With DFT-r2SCAN, we obtain for ZrTi2VN4(11-20) surface (#166) (6.0 Å thick layer) an electron work function of 3.0 eV.
Calculations on Pd2Te3(11-20) surface (#166) (4.0 Å thick layer) with optB88-vdW yield an electron work function of 5.0 eV.
With DFT-r2SCAN, we obtain for AgIn5(010) surface (#65) (13.1 Å thick layer) an electron work function of 4.3 eV.
With DFT-HSE06, we obtain for Hf3CoGe2(100) surface (#62) (10.5 Å thick layer) an electron work function of 4.2 eV.